{"compound": "t-HfO2", "system": "La substitutional on Hf (LaHf), at the chemical-potential limit giving the lowest formation energy, Δμ(La) = -8.22 eV, Δμ(Hf) = -9.07 eV (elemental references)", "method": "r2SCAN with HSE06 band edges", "remark": "not checked against measurements", "defect formation energy of the -1 charge state for E_F at the valence band edge [eV]": 3.83, "defect formation energy of the -2 charge state for E_F at the valence band edge [eV]": 9.56, "defect formation energy E^f for a mid-gap Fermi level [eV]": 0.65}
{"compound": "Al2O3", "system": "recoiling Al atom, corundum structure, bonded to 6 O, 190-atom cell at 0 K, kicked about 3° off [10-10], 37° from pointing at a bonded neighbour, on a line that passes 0.6 Å from the Al atom 2.7 Å ahead, one trajectory after a recoil of 88.7 eV", "method": "r²SCAN", "remark": "not checked against measurements", "highest potential energy of any trajectory frame, referenced to the ideal crystal [eV]": 58.09}
{"compound": "Mo(NH2)Cl* dissociation to Mo(NH)Cl* and H* on the Mo/N termination of β-Mo2N(001)", "method": "RPBE//rev-vdW-DF2", "remark": "this method puts whole depositions too far uphill; the program warned about an electronic state", "reaction energy with each species adsorbed separately [eV]": 0.00}
{"compound": "low-density a-InGaZnO4 (ρ = 5.24 g/cm³)", "system": "O atom (bonded to 3 In and 1 Ga; 3.04 Å from the defect) (the lower in coupling of 2 such) at an O vacancy holding one H (charge +1; as H on metal; the missing O was bonded to 2 Ga and 1 Zn; nearest metals Ga at 1.8 Å, Ga at 2.1 Å, Zn at 2.7 Å, In at 3.6 Å and In at 3.9 Å)", "method": "r²SCAN", "remark": "such values missed their lab check; a learned potential made the glass", "¹⁷O QCC (C_Q) [MHz]": -2.26, "EFG tensor asymmetry": 0.19}
{"compound": "gas-phase dissociative ionization e⁻ + isoprene → CH3CCH2 + C2H3⁺ + 2 e⁻", "system": "parent molecule: 2-methyl-1,3-butadiene", "method": "PBE0-D3(BJ)//ωB97X-D3(BJ)", "thermochemical threshold at 0 K [eV]": 13.39}
{"compound": "surface reaction cyclo[CH(SiH2)CHCHCHCH]* → cyclo[CH(SiH)CHCHCHCH]* + H* over the Si-terminated (10-12) plane of NbSi2", "method": "harmonic transition-state theory on rev-vdW-DF2", "remark": "this method missed its lab check on barriers", "log10 k_fwd (s⁻¹) at 200 °C": 6.1, "log10 k_fwd (s⁻¹) at 300 °C": 7.4, "log10 k_fwd (s⁻¹) at 400 °C": 8.3, "common logarithm of the rate constant of the back reaction in s⁻¹ per site, at 300 °C and unit coverages": 6.8}
{"compound": "single H atom inserted into amorphous Ti35Si22N43", "system": "averaged over supercells, no ZPE correction", "method": "RPBE on rescaled r2SCAN geometries", "remark": "not checked against measurements; a learned potential made the glass", "ΔE_sol per atom from H2(g) at the lowest-energy site [eV]": -0.18}
{"compound": "otherwise H-terminated Si(001)-(2×1)", "system": "reaction SiH3CH3(g) → SiH2CH3* + H* (dissociative adsorption; SiH2CH3 goes to the Ge atom and H to the Si atom) at the two atoms of one dimer (bare Si and bare Ge), 2.36 nm² surface cell", "method": "transition-state theory on rev-vdW-DF2//r2SCAN+rVV10", "remark": "r2SCAN+rVV10 missed its lab check on barriers", "log10 of the rate constant in s⁻¹ from the adsorbed state at 800 °C": 10.0, "log10 of the rate constant in s⁻¹ from the adsorbed state at 1000 °C": 10.3}
{"compound": "non-crystalline Ga-Zn oxide of metal composition Ga:Zn = 1:1", "system": "Ga atom (bonded to 4 O at 1.81 to 1.88 Å), melt-quench model no. 2, without defects", "method": "HSE06 on r2SCAN geometries", "remark": "such values missed their lab check; a learned potential made the glass", "⁷¹Ga quadrupole coupling C_Q (eQV_zz/h) [MHz]": 14.9}
{"compound": "β-phase Ga2O3(010) surface after hydroxylation, with areal densities of 5.8 nm⁻² for terminal OH and 5.8 nm⁻² for bridging OH", "system": "reaction O-H* + (O)2GaEt* → (O)3Ga* + C2H6 (later ligand exchange; following O-H* + GaEt3 → O-GaEt2* + C2H6 and then O-H* + O-GaEt2* → (O)2GaEt* + C2H6; the grafted Ga is bonded to two O and two OH of the surface), 1.37 nm² surface cell", "method": "HSE06-D3(BJ)//r2SCAN+rVV10", "remark": "r2SCAN+rVV10 missed its lab check on barriers", "barrier height [eV]": 1.59, "reverse barrier from the adsorbed products [eV]": 1.31}
{"compound": "gaseous Si(CF3)F2", "system": "name: difluoro(trifluoromethyl)silicon", "method": "binary-encounter-Bethe (BEB) theory on Hartree-Fock orbitals with an ωB97M-V threshold", "remark": "not checked against measurements", "k_ion (Maxwellian electrons, k_BT = 2 eV) [m³/s]": 6.1e-17, "k_ion (Maxwellian electrons, k_BT = 3 eV) [m³/s]": 5.2e-16, "k_ion (Maxwellian electrons, k_BT = 5 eV) [m³/s]": 4.3e-15, "k_ion (Maxwellian electrons, k_BT = 10 eV) [m³/s]": 3.2e-14}
{"compound": "InP (F-43m) with O on 1.56% of the P sites (3.1×10²⁰ cm⁻³)", "system": "periodic array of neutral dopants, at the undoped r2SCAN+rVV10 lattice, no spin-orbit coupling", "method": "TASK on r2SCAN geometries", "remark": "not checked against measurements; its carriers are neither clearly free nor bound", "calculated mean height above the valence band edge of the minority-spin impurity band in the forbidden gap [eV]": 1.68, "calculated E_min − E_V for the minority-spin impurity band in the band gap [eV]": 1.23, "calculated upper edge of the minority-spin impurity band in the gap, measured from the valence band maximum [eV]": 1.80, "occupancy of the minority-spin in-gap impurity band [%]": 4, "O site-projected character of the minority-spin impurity band (IB) within the bandgap [%]": 6, "contribution from the neighbours of O to the impurity band in the band gap (minority spin) [%]": 39}
{"compound": "TiN(111) capped by 1 ML O in the next-layer N positions, with one in three O bearing H", "system": "reaction Mo(CO)6 → Mo(CO)5* + CO, 0.93 nm² surface unit cell, gas-phase pressure of 10 Pa", "method": "transition-state theory on rev-vdW-DF2//r2SCAN+rVV10", "remark": "not checked against measurements", "Arrhenius activation energy for desorption of the gaseous product at 250 °C [eV]": 0.21, "log10[k_des(product) (s⁻¹)] at 250 °C": 12.5}
{"compound": "initially bare wurtzite ZnO(10-10), after adsorbing 3.0 HCl per nm²", "system": "1.34 nm² cell", "method": "r2SCAN+rVV10", "broken back-bond count per simulation cell": 0.0}
{"compound": "the reaction CHNH* → CH* + NH* on Al-terminated Al3Ti(110)", "method": "r2SCAN+rVV10//rev-vdW-DF2", "remark": "the same calculation in rev-vdW-DF2 missed its lab check", "activation energy (E_a) relative to the adsorbed reactant state [eV]": 0.48}
{"compound": "gas-phase reaction SnH3(OtBu) → SnH3 + OtBu", "method": "a collision-limit estimate on ωB97M-V//PBE0-D3(BJ)", "remark": "not checked against measurements", "maximum possible log10 k∞ at 200 °C, k∞ in s⁻¹": -17.4, "maximum possible log10 k∞ at 300 °C, k∞ in s⁻¹": -11.2, "maximum possible log10 k∞ at 400 °C, k∞ in s⁻¹": -6.8}